## vacuum-separated Hf₀.₅Zr₀.₅O₂ (111) slab containing 5 cation planes and constructed from the non-centrosymmetric orthorhombic structure (space group Pca2_1), P ∥ c, alternating Hf/Zr planes, ε_biaxial = +3%, clean
r²SCAN+rVV10 results
remark: the same calculation in HSE06 missed its lab check; the k-mesh can miss a band edge
ionization energy from the bulk VBM at the positive polar surface: 6.80 eV
depth of the bulk valence band maximum below the vacuum level of the negative polar face: 7.33 eV

## free-standing slab model of the (101) surface of polar orthorhombic Pmn2_1 HfO₂ containing 8 cation layers, indexed with a = 3.4 Å, b = 5.1 Å, c = 3.8 Å, no adsorbates, positive and negative faces defined by the polarization of the unrelaxed slab
r²SCAN+rVV10 results
remark: not checked against measurements; the film left that phase as it relaxed, and what it became depends on the search; the k-mesh can miss a band edge
ionization potential of the positively poled surface: 7.54 eV
ionization energy of the negative polar surface: 7.44 eV
electron affinity of the positive polar surface: 3.32 eV
P− surface electron affinity: 3.22 eV
theoretical band gap (counting any surface states): 4.22 eV

## vacuum-separated ZrO₂ (010) slab containing 6 cation planes and constructed from the non-centrosymmetric orthorhombic structure (space group Pca2_1), uncapped slab with 2×1 periodicity, polar axis ∥ c
one-shot HSE06 on r²SCAN+rVV10 orbitals and geometries results
remark: not checked against measurements; the k-mesh can miss a band edge
VBM depth below the mean vacuum level of the two faces: 8.76 eV
electron affinity averaged over both surfaces: 3.50 eV
theoretical band gap (counting any surface states): 5.26 eV